| formula | system | theory | remark | common logarithm of the rate coefficient for the reverse process (per second) at 250 °C | log10 of the reactive sticking coefficient at 250 °C |
|---|---|---|---|---|---|
| (110)-oriented W with a (2×1) superstructure of O in threefold hollows (one O per two surface W atoms) | reaction MoOCl4 → MoOCl3* + Cl*, surface cell area 1.13 nm², p = 10 Pa | transition-state theory on r2SCAN+rVV10 | this method missed its lab check on sticking probabilities; a structure isn't fully relaxed; with estimated vibrations | 2.0 | 0.0 |